r2SCAN+rVV10 run on Si(100) 2×1 with both atoms of every dimer bearing one H, etch step (*Ge)2(*SiH)SiF + HF(g) + H2O(g) → (*Ge)(*SiH)SiF2 + *GeH + H2O(g) (HF breaking the Si-Ge back bond, with H2O as the proton's relay; Ge in place of two of the site's Si neighbours), lateral cell area of 1.18 nm² (remark: this method missed its lab check on barriers; a higher saddle may lie on the way; the saddle covers only a later part of the step) finished: activation barrier (from the adsorbed state) = 1.02 eV, transition-state energy (relative to the separated reactants) = 0.12 eV
rev-vdW-DF2//r2SCAN+rVV10 run on dried amorphous SiO2 surface exposing strained Si sites (free OH density 1.4 nm⁻²), reaction SiCl4 → SiCl3* + Cl*, lateral cell area: 1.45 nm² (remark: r2SCAN+rVV10 missed its lab check on barriers; one patch of a glass that a learned potential made; the slab has a lower form) finished: activation barrier (from the adsorbed state) = 0.98 eV, transition-state energy (relative to the separated reactants) = 0.50 eV